Computed values

Within SevenNet-0 (machine-learned potential), hcp tin (#194) (external pressure of 1.5 GPa) is found to have a min. optical phonon freq. at Γ (imag. as negative) of 33.08 cm^-1.
tetragonal AlInAsSb (#115) was studied in PBEsol+D3(BJ), where its min. optical phonon freq. at Γ (imag. as negative) equals 39.02 cm^-1.
Within PET-MAD-S 1.6 (machine-learned potential), LiCaTl2 (F-43m) is found to have a min. optical phonon freq. at Γ (imag. as negative) of 74.16 cm^-1.
Within SevenNet-0 (machine-learned potential), a 2D sheet of germanium monosulfide (GeS) is found to have a min. optical phonon freq. at Γ (imag. as negative) of 59.09 cm^-1.
monoclinic PbGeSiN4 (#6) was studied in PET-OMAD-S+D3(BJ) (machine-learned potential), where its min. optical phonon freq. at Γ (imag. as negative) equals 42.37 cm^-1.
Within GFN1-xTB (tight binding), tetragonal In2PAs (#115) ((001)-plane biaxial strain: +2.4%, cell clamped out of plane) is found to have a min. optical phonon freq. at Γ (imag. as negative) of 47.45 cm^-1.
SrSn2 (P4332) was studied in PET-MAD-S 1.6 (machine-learned potential), where its min. optical phonon freq. at Γ (imag. as negative) equals -37.51 cm^-1.
Within PBEsol, orthorhombic NbPb2ScO6 (#25) is found to have a min. optical phonon freq. at Γ (imag. as negative) of -105.5 cm^-1.
cubic AlY3P4 (#221) was studied in PET-MAD-S 1.6 (machine-learned potential), where its min. optical phonon freq. at Γ (imag. as negative) equals -157.1 cm^-1.
hexagonal AuLi2P (#194) was studied in PBE+D4, where its min. optical phonon freq. at Γ (imag. as negative) equals 23.16 cm^-1.
YScP2 (P4/mmm) was studied in LDA, where its min. optical phonon freq. at Γ (imag. as negative) equals 136.0 cm^-1.
tetragonal In2PSb (#115) (sheared by +2.4% between the [100] and [001] axes) was studied in LDA, where its min. optical phonon freq. at Γ (imag. as negative) equals 48.09 cm^-1.
orthorhombic Hf2PbBaO6 (#25) (+0.8% uniaxial deformation along [001]) was studied in PBEsol, where its min. optical phonon freq. at Γ (imag. as negative) equals 36.24 cm^-1, its mean high-frequency relative permittivity equals 5.315 and its n_avg (long-wavelength limit, mean over directions) equals 2.305.
Within PET-OMat-S (machine-learned potential), rhombohedral Al2Cu5Rh (#166) is found to have a min. optical phonon freq. at Γ (imag. as negative) of 70.59 cm^-1.
Within PET-OMat-S (machine-learned potential), orthorhombic WTaAs2 (#25) is found to have a min. optical phonon freq. at Γ (imag. as negative) of 75.79 cm^-1.
CuCd2GaSe4 (Cm) was studied in MACE-MPA-0 (machine-learned potential), where its min. optical phonon freq. at Γ (imag. as negative) equals 35.69 cm^-1.